Formula & Symmetry & System & Method & Remark & Result \\
\hline
ordered Rb₀.₅Li₀.₅HCl₂ & I222, no. 23 & - & PBEsol & - & electron effective mass 0.46 electron masses \\
ZrPd₂Si₂ & I4/mmm, no. 139 & neutral vacancy on the silicon sublattice, supercell of 25 atoms & SCAN & - & density of states within about 0.4 eV of the Fermi level 0.511 states/eV per atom \\
Ag2GeSbS4 & Pmn21 & - & r²SCAN & - & density of states within about 0.4 eV of the Fermi level 0.113 states/eV per atom \\
ordered Zn₀.₂₅Cd₀.₇₅GeN₂ & P1, no. 1 & - & vdW-DF-C09 & doubtful: it includes the strain energy of another functional's geometry & formation energy -0.33 eV per atom \\
Mg₂Ti₃AlS₈ & R3̄m, no. 166 & neutral vacancy on the titanium sublattice, 28-atom supercell, referenced to the pure elements & SevenNet-0 (machine-learned potential) & - & formation energy 3.11 eV \\
SnHgS2 & R-3m & - & PBEsol & - & formation energy -0.28 eV per atom \\
La3FeAu & C2/m & (010) surface, 5.7 Å film & r²SCAN & - & theoretical band gap 0.00 eV \\
CoNiW₂P₄ & P3̄m1, no. 164 & neutral vacancy on the nickel sublattice, 32-atom supercell, referenced to the pure elements & LDA & doubtful: it includes the strain energy of another functional's geometry & formation energy 1.49 eV \\
TiAlN₂ & P3m1, no. 156 & - & HSE06 & - & theoretical band gap 0.00 eV \\
W₂VReS₈ & Pmm2, no. 25 & bromine-on-sulfur substitution (site 4 of 4), 1 of 16 replaced & r2SCAN+rVV10 & - & theoretical widest gap near the Fermi level 0.482 eV; theoretical gap between filled and empty levels 0.000 eV \\
Sr5Nb3VO15 & P3m1 & - & PET-OMAD-S (machine-learned potential) & doubtful: the cell and its end members may not have kept one structure & energy of mixing from Sr5Nb4O15 and Sr5V4O15 in the P-3m1 structure -6.368 meV/atom \\
Y₂Ni₂Cu₃ & C2/m, no. 12 & - & LDA & doubtful: it includes the strain energy of another functional's geometry & formation energy -0.24 eV per atom \\
Hf₅TiN₅ & C2/m, no. 12 & - & PBEsol & - & volume 12.0 Å³ per atom \\
ordered ScGa₂.₅Al₀.₅ & Pbam, no. 55 & neutral vacancy on the scandium sublattice, 32-atom supercell, referenced to the pure elements & r2SCAN+SOC & doubtful: it includes the strain energy of another functional's geometry & formation energy 2.21 eV \\
Ba₂Ag₃GaAl₄ & P4̄m2, no. 115 & - & HISS & - & bulk modulus 54 GPa \\
CoAuIn₃ & P3m1, no. 156 & (112̄0) facet, 6.7 Å slab & r²SCAN & - & mean distance to the nearest neighbour 2.675 Å; distance between the film's outermost nuclei 4.966 Å; shortest distance between two atoms 2.556 Å \\